{"formula": "Sr₂ScVO₆", "sg": "I4/m, no. 87", "case": "neutral antisite vanadium on the strontium sublattice, 30 atoms per supercell", "xc": "PBEsol", "net spin moment of the cell [μB]": 3}
{"formula": "InAl₃O₆", "sg": "Cm, no. 8", "case": "neutral vacancy on the aluminum sublattice (site 1 of 3), 30 atoms per supercell", "xc": "PBEsol", "net spin moment of the cell [μB]": 3, "largest spin moment on one atom [μB]": 0.535}
{"formula": "Sb2SSeI2", "sg": "Pmn21", "case": "neutral S-on-Sb antisite (3-fold site), 24-atom cell", "xc": "PBE+D3", "remark": "doubtful", "net spin moment of the cell [μB]": 1}
{"formula": "Hf₃ZrSe₅Te₃", "sg": "Pm, no. 6", "case": "neutral vacancy on the tellurium sublattice (site 2 of 3), 24 atoms per supercell", "xc": "PBE", "remark": "doubtful: the moment doesn't fit the electron count, so bands are partly filled on this k-mesh", "net spin moment of the cell [μB]": 1.002, "largest spin moment on one atom [μB]": 0.357}
{"formula": "InAl2As2Sb", "sg": "Imm2", "case": "neutral H interstitial, 30-atom cell", "xc": "PBEsol", "remark": "doubtful", "net spin moment of the cell [μB]": 0.101, "largest spin moment on one atom [μB]": 0.002}
{"formula": "MnSbSe₂I", "sg": "C2/m, no. 12", "case": "neutral antisite manganese on the antimony sublattice, 30 atoms per supercell", "xc": "LDA", "net spin moment of the cell [μB]": 34, "largest spin moment on one atom [μB]": 4.738}
{"formula": "CsMnI3", "sg": "P63/mmc", "case": "neutral Mn vacancy, 30-atom cell", "xc": "PBE", "net spin moment of the cell [μB]": 3.001, "largest spin moment on one atom [μB]": 4.311}
{"formula": "Ca₂Mn₃O₈", "sg": "C2/m, no. 12", "case": "chromium substitutional on manganese (site 2 of 2), substitution level 1/6", "xc": "AM05", "net spin moment of the cell [μB]": 17, "largest spin moment on one atom [μB]": 2.745}
{"formula": "BaSrTi2O6", "sg": "Cm", "case": "neutral O vacancy (site 2 of 4), 30-atom cell", "xc": "PBEsol", "remark": "doubtful: the moment doesn't fit the electron count, so bands are partly filled on this k-mesh", "net spin moment of the cell [μB]": 1.304, "largest spin moment on one atom [μB]": 0.097}
{"formula": "tetragonal perovskite BaTiO₃", "case": "neutral vacancy on the barium sublattice, 40 atoms per supercell", "xc": "r2SCANh", "remark": "doubtful", "net spin moment of the cell [μB]": 2}
{"formula": "TaNbO₅", "sg": "C2/m, no. 12", "case": "neutral vacancy on the niobium sublattice, 28 atoms per supercell", "xc": "LAK", "net spin moment of the cell [μB]": 1, "largest spin moment on one atom [μB]": 0.389}
{"formula": "alpha-Si₃N₄", "case": "gallium substitutional on silicon (site 1 of 2), substitution level 1/12", "xc": "LDA", "remark": "doubtful", "net spin moment of the cell [μB]": 0.500, "largest spin moment on one atom [μB]": 0.051}